Crystal & Symmetry & System & Functional & Direction-averaged in-plane stress σ_ip (positive for tension) [GPa] \\
\hline
PbSSeSn & R3m & biaxially strained by -3% in the (0001) plane, cell otherwise fixed & r²SCAN & -4.144 \\
Se₃W & Pm3̄m & +0.8% biaxial strain parallel to (001) & vdW-DF-cx & 1.161 \\